We ran DD-PBE0 on HSE06 geometries on Pt at the Al position (Pt_Al) in wurtzite AlN (charge -2, spin 1/2, about C1 symmetry, nucleus: Al with 4 N at 1.82 to 1.90 Å, 3.02 Å from the atom with the most spin) (remark: the isotropic part lacks core polarization) and found that its ²⁷Al Fermi contact coupling A_iso is 12.8 MHz and its ²⁷Al anisotropic hyperfine constant b (A∥ = a + 2b) is 1.49 MHz. When a freestanding 1.43-nm-thick (11-20)-oriented thin film of Cu2Al3 [P-3m1] (7-layer slab) is calculated with DFT (r2SCAN) (remark: not checked against measurements), the E − E_bulk per atom at 0 K is 0.136 eV/atom and the excess energy normalized by the nominal surface area at 0 K is 1.08 J/m2. When a surface O atom (bonded to H and Ti, and to Ti of the adsorbate; 0.3 Å above the adsorbate-free surface's top heavy atom) beside the adsorbed product of the step O-H* + TiI4 → O-TiI3* + HI on hydroxyl-covered anatase TiO2(001) with a terminal OH density of 4.7 × 10¹⁴ cm⁻² (surface coverage 0.78 nm⁻²) is calculated with PBEsol ΔSCF on r2SCAN+rVV10 geometries (remark: its lab check passed, but had no case like this; the real surface's full reconstruction is left out; the product may have lower forms), the BE(O 1s) relative to E_vac of the surface prior to adsorption (single-line experimental calibration) is 537.15 eV and the XPS chemical shift of O 1s from the substrate component is 1.46 eV. We ran PBEsol ΔSCF on r2SCAN+rVV10 geometries on an O atom (bonded to Mo, and to Zn of the surface) of intact adsorbed MoO2Cl2 on bare wurtzite ZnO(10-10) (coverage 0.75 per nm²) (remark: its lab check passed, but had no case like this; partly dissociated, with a bond stretched by over 18%; at best metastable, as a reacted form is lower; less sure, as electrons probably drifted into a level that the hole pulls down) and found that its BE(O 1s) relative to E_vac of the surface prior to adsorption (single-line experimental calibration) is 536.41 eV and its XPS chemical shift of O 1s from the substrate component is 0.80 eV. When a Ta_Al substitutional defect at the Σ9 (221)[1-10] symmetric tilt GB in NiAl (CsCl type) (one solute per 0.74 nm² of boundary area) is calculated with DFT (PBEsol) (remark: not checked against measurements), the ΔE_seg for the lowest-energy segregation site, bulk NiAl substitutional reference (negative = attractive) is -0.70 eV. We ran G0W0@ωB97X-D3(BJ)//ωB97X-D3(BJ) on gaseous Ru(CO)3(py) (name: tricarbonyl(pyridine)ruthenium) (remark: not checked against measurements) and found that its E_B of occupied level 7 (numbered from the HOMO, degenerate levels grouped) is 13.7 eV, its E_B of occupied level 8 (numbered from the HOMO, degenerate levels grouped) is 13.8 eV, its E_B of occupied level 9 (numbered from the HOMO, degenerate levels grouped) is 14.5 eV, its E_B of occupied level 10 (numbered from the HOMO, degenerate levels grouped) is 14.7 eV, its E_B of occupied level 11 (numbered from the HOMO, degenerate levels grouped) is 15.0 eV and its E_B of occupied level 12 (numbered from the HOMO, degenerate levels grouped) is 15.0 eV. We ran RPBE//rev-vdW-DF2 on the reaction Ta(CH3O)4(NH2)* → Ta(CH3O)4* + NH2* on N-terminated ε-TaN(10-11) (remark: a bond is so stretched that an adsorbate may be little more than its pieces) and found that its activation energy from the adsorbed reactant is 0.62 eV. We ran HISS on a threefold-coordinated Ga atom with one dangling bond and three N neighbours, near the interface between Al2O3 and Al0.25Ga0.75N(0001) (0.9 Å into the Al0.25Ga0.75N from interface 1, the Ga face, (0001), of Al0.25Ga0.75N against Al2O3, total charge 0, reaction: among the atoms of Ga-F + H2O, a step that breaks Ga-F, O-Al, Al-F and O-H and forms O-H, Al-O and Al-F) (remark: one path at one site in one model; the reactants have a lower arrangement; not checked against measurements) and found that its initial state (IS) energy with the noninteracting neutral passivated defect and H2O gas molecule as the reference is 0.68 eV. When the Ta-N pair (Ta_Hf–N_O) in monoclinic HfO2 (most stable configuration of each charge state) is calculated with DD-r2SCAN (remark: not checked against measurements), the Ω_rel at q = 0 is -2.0 Å3, the slope of the defect formation energy versus biaxial strain in the (001) plane (tensile positive) for charge state 0 is 64 meV/% and the ∂E_form/∂ε for [100] uniaxial loading with free lateral relaxation, tensile strain positive, charge 0 is 12 meV/%. When an O atom (neighbours Zn at 2.01 Å (which has 4 O), In at 2.09 Å (4 O), In at 2.24 Å (5 O), In at 2.30 Å (6 O); 2.6 Å from the defect) at an O vacancy holding one H (charge +1; as H on metal; the missing O was bonded to 3 In and 1 Zn; nearest metals Zn at 2.0 Å, In at 2.3 Å, In at 2.4 Å, In at 2.8 Å and In at 2.8 Å) in a-InGaZnO (In:Ga:Zn = 5:1:6) is calculated with DFT (r2SCAN) (remark: such values missed their lab check; a learned potential made the glass), the ¹⁷O quadrupole coupling C_Q (eQV_zz/h) is 3.26 MHz and the EFG asymmetry parameter η is 0.76. We ran optB88-vdW//rev-vdW-DF2 on the decomposition of surface-bound HCN to surface-bound CN and hydrogen adatom on Rh(100) (remark: not checked against measurements) and found that its ΔE_rxn (species adsorbed separately) is -0.06 eV. We ran DFT (r2SCAN) on an In atom (bonded to 5 O; 1.99 Å from the defect) at an O vacancy (charge +2; the missing O was bonded to 2 In and 2 Ga; nearest metals In at 2.0 Å, Ga at 2.3 Å, Ga at 2.4 Å, In at 2.5 Å and In at 3.5 Å) in amorphous In-Ga-O with In:Ga = 1:2 (remark: such values missed their lab check, which had only other elements; a learned potential made the glass; the sign means little, as η is near 1) and found that its ¹¹⁵In nuclear quadrupole coupling constant (C_Q) is 233 MHz and its EFG asymmetry parameter η is 0.99. We ran DFT (PBEsol) on the band of the Si-O stretch of OH bonded to Si (mixed with the bend of OH bonded to Si; the lower in wavenumber of 2 such; one mode per cell) at the reacting site before the step O-HfCl2(OH)* + H2O → O-HfCl(OH)2* + HCl (earlier: HfCl4 binds at O-H and loses Cl as HCl, then H2O replaces the grafted group's Cl with OH, releasing HCl) on α-cristobalite SiO2(101) surface with 4.9 single silanol groups per nm² (1.6 nm² surface cell) (remark: such values missed their lab check in r2SCAN+rVV10) and found that its harmonic vibrational frequency is 936 1/cm. We ran PW6B95-D3(BJ)//ωB97X-D3(BJ) on an intermediate of the gas-phase ligand exchange Ni(CH2CHCH2)Cp + Al(N(CH3)2)3 → Ni(N(CH3)2)Cp + Al(CH2CHCH2)(N(CH3)2)2 (singlet state, old and new bonds both present) (remark: not checked against measurements) and found that its enthalpy relative to the separated reactants at 298 K is -61.9 kJ mol⁻¹. We ran HSE06 (relaxed in HSE06) + transition-state theory with r2SCAN prefactors on the V_O-2H complex in a-InGaO with In:Ga = 1:1 (per-site values, averaged) (remark: a learned potential made the glass; not checked against measurements; leaves out hops that are too fast for the theory, which lowers the mean) and found that its common logarithm of the jump frequency in s⁻¹ for the lowest-barrier H migration step among metal cations, charge state 0, at 100 °C is -3.1, its common logarithm of the jump frequency in s⁻¹ for the lowest-barrier H migration step among metal cations, charge state 0, at 250 °C is 1.5 and its common logarithm of the jump frequency in s⁻¹ for the lowest-barrier H migration step among metal cations, charge state 0, at 400 °C is 4.1. When the F-S pair (F_i–S_C) in 4H-SiC (4H polytype, charge 0, spin 1/2, on the hexagonal site of C, about Cs symmetry, nucleus: Si with 4 C at 1.88 to 1.92 Å, 5.79 Å from the atom with the most spin) is calculated with hybrid DFT (HSE06) (remark: probably depends on the cell's size; rough, as it's sensitive to the k-mesh; the isotropic part lacks core polarization), the A_iso(²⁹Si) is -23.6 MHz and the anisotropic HF interaction constant b for ²⁹Si (defined by A∥ = a + 2b) is -0.59 MHz. We ran DFT (r2SCAN) on an O atom (bonded to 3 In and 1 Zn; 2.00 Å from the defect) at an O vacancy (charge +2; the missing O was bonded to 1 In and 3 Zn; nearest metals In at 1.9 Å, Zn at 2.2 Å, Zn at 2.6 Å, Zn at 3.0 Å and Zn at 3.3 Å) in amorphous In-Zn-O with In:Zn = 1:1 (remark: such values missed their lab check; a learned potential made the glass; includes a lasting rearrangement of the glass) and found that its ¹⁷O quadrupole coupling C_Q (eQV_zz/h) is -3.54 MHz and its EFG asymmetry parameter η is 0.46. When a gain peak (mostly the O-H stretch of hydrogen-bonded OH bonded to two Al; the higher in wavenumber of 2 such) in the infrared difference spectrum (after less before, reacting groups only, field normal to the surface, 20 cm-1 line width) of the step O-H* + Si(nPr)Cl3 → O-Si(nPr)Cl2* + HCl on hydroxylated alpha-Al2O3 (0001) carrying 15.3 × 10¹⁴ bridging OH/cm² (1.4 nm² surface cell) is calculated with r2SCAN+rVV10 (remark: such values missed their lab check in r2SCAN+rVV10; the product may have lower forms), the harmonic vibrational frequency is 3781 1/cm. When an N atom (bonded to 2 C and Si, and to Mg of the surface; one of 2 alike) of intact adsorbed SiMe2(NMe2)2 on pristine MgO (100) facet (surface coverage 0.71 nm⁻²) is calculated with PBEsol ΔSCF on r2SCAN+rVV10 geometries (remark: not checked against measurements), the N 1s core-electron binding energy shift (ΔCEBE) from N with 2 C and one Si as bonded neighbors in an isolated Me2Si(NMe2)2 molecule is 0.26 eV. We ran HSE06 + one-dimensional multiphonon theory on Mo at the Ti position (Mo_Ti) in tetragonal SrTiO3 (net magnetization 1 μB (q = +1), 2 μB (q = 0)) (remark: the carrier changes its orbital on the way; depends on the cell's size; may include a distortion of the host itself; near or past the s-wave limit, so it only shows fast capture; such values missed their lab check badly, and real capture can be far faster) and found that its electron trapping cross-section at 150 K, direct multiphonon mechanism, trap charge +1 before capture is 1.7e-14 cm². When the reaction Cu(dmap)2* → Cu(dmap)* + dmap* on Al/Cu-terminated η2-CuAl(001) (axes b < c < a) (dmap: 1-dimethylamino-2-propoxide) is calculated with harmonic transition-state theory on r2SCAN+rVV10//rev-vdW-DF2 (remark: the same calculation in rev-vdW-DF2 missed its lab check on barriers; the saddle has no imaginary mode on a rigid slab; it probably has a faster way to split), the lg(k_fwd/s⁻¹) at 200 °C is 6.3, the lg(k_fwd/s⁻¹) at 300 °C is 7.7, the lg(k_fwd/s⁻¹) at 400 °C is 8.7, the lg(k_rev/s⁻¹) at 300 °C, site-normalised, unit coverages is 2.5 and the log10 of the reaction probability per incident gas molecule at 300 °C is 0.0. We ran PBEsol on rescaled r2SCAN geometries (VASP) on Ni substituting for Al at the (111) coherent twin boundary in Al3Sc [Pm-3m] (mirror-related twin domains, vs. its bulk position) (remark: not checked against measurements) and found that its site energy at 0.0 Å from the fault center with 8 Al and 4 Sc neighbors is -0.153 eV and its site energy at 2.3 Å from the fault center with 8 Al and 4 Sc neighbors is 0.047 eV. When an O atom (bonded to 4 In; 3.40 Å from the defect) at an O vacancy (charge +2; the missing O was bonded to 4 In; nearest metals In at 2.1 Å, In at 2.2 Å, In at 2.4 Å, In at 2.6 Å and In at 3.5 Å) in amorphous In-Ga-O with In:Ga = 3:1 is calculated with LAK on r2SCAN geometries (remark: such values missed their lab check; a learned potential made the glass; the structure isn't a minimum in HSE06), the ¹⁷O quadrupole coupling C_Q (eQV_zz/h) is -3.27 MHz. When La on Zr's site next to Ti on Zr's site in monoclinic ZrO2 [P21/c] (charge 0, spin 1/2, about C1 symmetry, nucleus: Zr with 7 O at 2.01 to 2.35 Å, 2.16 Å from the atom with the most spin) is calculated with PBEsol on HSE06 geometries (remark: a lower, rearranged state exists; the isotropic part is numerically unsure by about 3 MHz; the isotropic part lacks core polarization), the ⁹¹Zr isotropic hyperfine coupling constant is 7.12 MHz.